DFT results

At the GGA-PBEsol level, random substitution of iridium by chlorine in IrAl (space group Pm-3m, no. 221) (6.1 per 100 lattice sites, or 12% of the Ir sites) (remark: many defects may have changed form on relaxing; not fully relaxed) shows a typical Cl–Cl nearest-neighbor distance of 2.77 angstrom, a typical dNN(Cl→Ir) of 2.50 angstrom, a typical dNN(Cl→Al) of 2.31 angstrom, a typical Ir–Ir nearest-neighbor distance of 2.96 angstrom, a typical dNN(Ir→Al) of 2.53 angstrom and a typical Al–Al nearest-neighbor distance of 2.91 angstrom.